Calculations on lonsdaleite Si with DFT-LDA yield a lowest zone-center optical phonon frequency (negative if imaginary) of 92.20 cm^-1.

Calculations on GaAl2PAs2 (space group P3m1) (at 6 GPa) with GGA-PBEsol yield a relative change in volume ΔV/V$_0$ of -6.577 %.

With rev-vdW-DF2, we obtain for Ge4SSeTe2 (space group Pm) a V/N of 25 Å³/atom.

With GGA-PBE, we obtain for NbLaSr$_2$O$_6$ (space group #123) a V/N of 16 Å³/atom.

Calculations on InPbLi$_2$ (space group #139) with DFT-LDA (remark: doubtful: it includes the strain energy of another functional's geometry) yield an energy per atom referenced to the P4/mmm-ordered phase with 67% unlike pairs of 4.303 meV per atom.

Calculations on Li3NbS4 (space group P-43m) (+2.25% biaxial strain in the (001) plane) with GGA-PBEsol yield a V/N of 28 Å³/atom.

Calculations on Al$_3$NiPt (space group #156) with r2SCAN meta-GGA yield a cell parameter a of 4.112 Å, a c-axis lattice parameter of 5.043 Å, a volumetric mass density of 7.528 g/cm^3, an average nearest-neighbour interatomic distance of 2.471 Å, a shortest center-to-vertex distance in the Pt coordination polyhedron of 2.499 Å and a distance from Pt to its farthest first-shell neighbor of 2.842 Å.

Calculations on AlGa$_3$N$_4$ (space group #8) with GGA-PBE yield a cell parameter a of 11.77 Å, a cell length b of 3.195 Å, a c-axis lattice parameter of 5.532 Å, a volumetric mass density of 5.285 g/cm^3, an average nearest-neighbour interatomic distance of 1.936 Å and an interaxial angle β in the conventional cell of 118.0 °.

Calculations on Ca2FeNbO6 (space group P4/mmm) with GGA-PBE yield a magnetization M of 0.4 μB per atom.

Calculations on V$_2$NbTaO$_{10}$ (space group #6) with GGA-PBEsol yield a ΔH$_f$ of -2.5 eV per atom.

With DFT-LDA, we obtain for Co$_5$La (space group #66) a cell parameter a of 4.931 Å, a cell length b of 8.435 Å, a c-axis lattice parameter of 7.608 Å, a volumetric mass density of 9.101 g/cm^3, an average nearest-neighbour interatomic distance of 2.413 Å and a shortest center-to-vertex distance in the La coordination polyhedron of 2.633 Å. When Co5La (P6/mmm) is measured, the density is 8.03 g/cm³ (X-ray density).

Calculations on InTiN$_2$ (space group #123) with DFT-LDA yield a θ$_D$ from elastic constants of 589.3 K.

Calculations on AlB7N8 (space group Pmm2) (at 1 GPa) with PBE+D3(BJ) yield a conduction-band effective mass of 0.59 mₑ.

Calculations on Al$_3$As$_2$PO$_{12}$ (space group #5) with GGA-PBE yield a ΔH$_f$ of -2.2 eV per atom.

With GGA-PBEsol, we obtain for RuY$_3$ (space group #62) ((001) plane strained biaxially by -3%) a strain energy per atom of 16.39 meV per atom and a mean biaxial stress (tension positive) of -3.377 GPa.

Calculations on Mo$_3$WZr$_2$N$_6$ (space group #156) with PET-OMat-S (machine-learned potential) yield a ΔH$_f$ of -0.7 eV per atom.

With r2SCAN meta-GGA, we obtain for NiHfSi$_4$ (space group #166) (remark: doubtful: it includes the strain energy of another functional's geometry) a ΔH$_f$ of -0.3 eV per atom.

Calculations on ilmenite NaSbO3 (space group R-3) with GGA-PBE yield a calculated band gap of 2.6 eV. Experimentally, it has a band gap of 3.6 eV (ilmenite).

Calculations on ZrVN2 (space group P4/mmm) with MACE-MPA-0 (machine-learned potential) yield a V/N of 11 Å³/atom.

Calculations on RhLaGe$_3$ (space group #107) ((110) plane strained biaxially by +1.5%) with MACE-MPA-0 (machine-learned potential) yield a strain energy per atom of 4.420 meV per atom and a mean biaxial stress (tension positive) of 2.308 GPa.

With LAK, we obtain for Pd$_2$SrAsSb (space group #107) (remark: doubtful: it includes the strain energy of another functional's geometry) a ΔH$_f$ of -0.7 eV per atom.

With PBE0@PBE, we obtain for AlB$_3$N$_4$ (space group #6) (sheared by +3.6% between the [100] and [010] axes) a calculated band gap of 4.9 eV.

Calculations on BaHg2Si2Se7 (space group Pc) with GGA-PBE yield a calculated band gap of 1.1 eV.

With DFT-LDA, we obtain for Ta$_3$Hf$_4$ (space group #44) a volumetric mass density of 15.53 g/cm^3, an average nearest-neighbour interatomic distance of 2.819 Å, a cell parameter a of 2.872 Å, a cell length b of 4.642 Å, a c-axis lattice parameter of 20.16 Å and a mean Ta-site bond distance (CN = 12) of 3.001 Å.